At the r²SCAN on r²SCAN+rVV10 geometries level, a surface Co atom (bonded to 9 Co, and to Si of the adsorbate; level with the adsorbate-free surface's top heavy atom; one of 2 alike) beside the adsorbed product of the step SiH2Cl* → SiH2* + Cl* (earlier: SiH2Cl2 dissociates at its bond to Cl) on bare Co(0001) (coverage 1.19 per nm²) (remark: the product may have lower forms) shows a Bader charge of Co (ground state) of -0.18 e, a Bader charge of Co (with the core hole, counting its charge) of -0.25 e, a local spin moment of Co (ground state) of 1.59 μB and a local spin moment of Co (with the core hole) of 0.35 μB.
At the DD-PBE0 on HSE06 geometries level, a F–N defect pair (F_O–N_O) in baddeleyite (ZrO2) (charge +1, spin 1/2, on the O site with 3 Zr at a mean 2.09 Å and the O site with 3 Zr at a mean 2.09 Å, about C1 symmetry, nucleus: Zr with 5 O at 2.04 to 2.23 Å, 1 F at 2.20 Å and 1 N at 2.20 Å, 2.2 Å from the atom with the most spin) (remark: this charge is never the stable one) shows a quadrupole coupling eQVzz/h of ⁹¹Zr of -37.3 MHz and a net spin on the atom (in its Voronoi cell) of -0.009 electrons.
At the r²SCAN with semicore states level, a Ga atom (bonded to 5 O at 1.82 to 2.07 Å) in amorphous In-Ga-Zn oxide (In:Ga:Zn = 3:2:1) (defect-free, quenched sample 8) (remark: such values missed their lab check; a learned potential made the glass) shows a quadrupole coupling C_Q of ⁷¹Ga of -18.8 MHz.
According to HISS, a V_O–N complex near the o-Hf0.5Zr0.5O2(100)/a-Al2O3 interface (within non-crystalline Al2O3, 0.7 Å from interface no. 1) (remark: one site in one model; the passivant doesn't stay bonded at the defect; the same calculation in HSE06 missed its lab check) has a transition level above valence band of orthorhombic Hf0.5Zr0.5O2 (+5/+4) of 1.85 eV and a transition level above valence band of orthorhombic Hf0.5Zr0.5O2 (+5/+3) of 1.97 eV.
At the HSE06 ΔSCF on r²SCAN geometries level, As on Si's site next to C on Si's site in 4H-SiC (P63mc) (4H polytype, charge +1, on the Si site with 4 C at 1.88 to 1.89 Å, atom: As with 4 C at 1.92 to 1.98 Å, part of the defect) (remark: such values missed their lab check) shows a core-level As 3d binding-energy shift (relative to As on Si's site at charge +1) of -0.04 eV.
At the DD-r²SCAN + one-dimensional multiphonon theory with HSE06 coupling level, a vanadium substitutional on Zn in B4 ZnO (spin magnetic moments of 0 and 1 μB in charge states +3 and +2, respectively) (remark: from an extrapolated curve; other routes probably dominate; depends on where the coupling is taken; such values missed their lab check badly, and real capture can be far faster) shows a direct multiphonon capture cross-section at 300 K (electron capture at charge +3) of 2e-20 cm².
According to r²SCAN+rVV10, a substrate-free Hf0.5Zr0.5O2 film 8 cation layers thick, cut parallel to the (011) plane of the monoclinic P21/c crystal (ordering: alternating Hf/Zr planes, surface substitution: O → 2 Cl, substitutions per face per cell: 1, cell area: 38 Å²) (remark: not checked against measurements) has a mean cation Bader charge in cation layer 1 (counted from the face with the higher vacuum level) of 2.60 e, a mean cation Bader charge in cation layer 2 (counted from the face with the higher vacuum level) of 2.65 e, a mean cation Bader charge in cation layer 3 (counted from the face with the higher vacuum level) of 2.66 e, a mean cation Bader charge in cation layer 4 (counted from the face with the higher vacuum level) of 2.66 e, a mean cation Bader charge in cation layer 5 (counted from the face with the higher vacuum level) of 2.66 e and a mean cation Bader charge in cation layer 6 (counted from the face with the higher vacuum level) of 2.66 e.
According to rev-vdW-DF2, atomic B on the Si/Ti-terminated TiSi(210) surface (axes b < c < a, 1.0 B atoms/nm², most stable site) has a largest displacement of a host atom of 0.26 Å and a strain energy of the host lattice of 0.33 eV.
At the PBEsol ΔSCF on r²SCAN geometries level, an aluminum–oxygen divacancy (V_Al–V_O) in rhombohedral LaAlO3 (charge -3, atom: Al with 5 O at 1.91 to 1.92 Å, 1.9 Å from the defect) (remark: such values missed their lab check, which had only other elements) shows a core-level Al 2p binding-energy shift (relative to the perfect crystal) of -0.95 eV.
At the r2SCAN level, a Sb interstitial defect (Sb_i) in wurtzite BeO (P6_3mc, #186) (in the lowest-lying minimum on its diffusion path) (remark: a rival form or path lies close; not checked against measurements) shows a relaxation volume (charge -1, Fermi level at the valence band top) of 36.6 Å³ and a relaxation volume (charge -1, Fermi level at the conduction band bottom) of 28.7 Å³.
According to optB88-vdW//rev-vdW-DF2, the reaction Ir(MeCp)(chd)(g) + 9/4 N2H4(g) → Ir(s) + C6H6(g) + 9/2 HCN(g) + 15/4 H2(g) + 3/2 CH4(g) (chd: 1,3-cyclohexadiene) (remark: this method missed its lab check, putting depositions too far uphill) has an electronic reaction energy of 2.39 eV, a reaction free energy with each gas at 1 bar (200 °C) of -4.06 eV, a reaction free energy with each gas at 1 bar (300 °C) of -5.14 eV and a reaction free energy with each gas at 1 bar (400 °C) of -6.23 eV.
According to r2SCAN, vacancy-assisted Au migration in orthorhombic TiSi2 (Cmcm, #63) (Si-site substitution plus Si vacancy, a < c < b cell convention) has a Bader charge of Au (at the transition state) of -0.85 e, a magnetic moment of Au (at the transition state) of 0 μB, a relaxation volume (at the transition state) of 1.4 Å³, a shortest Au-Ti distance (at the transition state) of 2.61 Å and a shortest Au-Si distance (at the transition state) of 2.70 Å.
At the r2SCAN level, cubic KTaO3 (Pm-3m, #221) (cubic perovskite, uniaxial tension along [110], lateral stresses relaxed) (remark: run without spin, though a magnetic state lies lower at the highest stress; past the first instability in r2SCAN) shows a true tensile stress (at 30% tensile strain) of 59.7 GPa, a true tensile stress (at 32.5% tensile strain) of 61.1 GPa, a true tensile stress (at 35% tensile strain) of 62.1 GPa, a true tensile stress (at 37.5% tensile strain) of 62.5 GPa, a true tensile stress (at 40% tensile strain) of 62.0 GPa and a true tensile stress (at 42.5% tensile strain) of 61.5 GPa.
At the RPBE//rev-vdW-DF2 level, the reaction CH3OH* → CH2OH* + H* on Si-terminated ZrSi2(021) (axes c < a < b) (remark: not checked against measurements) shows a reaction energy (each species adsorbed separately) of -0.47 eV.
At the r²SCAN with semicore states level, an O atom (bonded to 4 In at 2.12 to 2.25 Å) in amorphous 3:1:1 indium-gallium-zinc oxide (pristine, quenched model 8) (remark: such values missed their lab check; a learned potential made the glass; the sign means little, as η is near 1) shows a quadrupole coupling C_Q of ¹⁷O of -3.29 MHz.
At the r2SCAN level, IrSi (Pnma) (MnP-type structure, axes b < a < c, in tension along [010], other stresses relaxed) (remark: past the first instability in r2SCAN) shows a strain energy (at 17.5% tensile strain) of 87.8 meV/atom, a strain energy (at 20% tensile strain) of 121.6 meV/atom, a strain energy (at 22.5% tensile strain) of 161.3 meV/atom, a strain energy (at 25% tensile strain) of 204.7 meV/atom, a strain energy (at 26.1% tensile strain) of 224.3 meV/atom and a strain energy (at 27.5% tensile strain) of 248.8 meV/atom.